| formula | case | functional | remark | initial-state In 1s binding-energy shift (relative to its element's mean in the defect-free film) [eV] | initial-state In 1s binding-energy shift (relative to the same atom without the defect) [eV] |
|---|---|---|---|---|---|
| amorphous InGaZnO$_4$ with a low mass density of 5.24 g cm⁻³ | In atom (bonded to 6 O; 3.83 Å from the defect) (the lower in shift of 2 such) at an O vacancy holding one H (charge +1; as H on metal; the missing O was bonded to 2 In and 1 Zn; nearest metals In at 2.0 Å, In at 2.1 Å, Zn at 2.2 Å, Zn at 3.1 Å and Ga at 3.2 Å) | r2SCAN | not checked against measurements; a learned potential made the glass; without the cell's charged background, about 0.2 eV higher per unit of positive charge; with the core hole its sign may differ | -0.06 | 0.01 |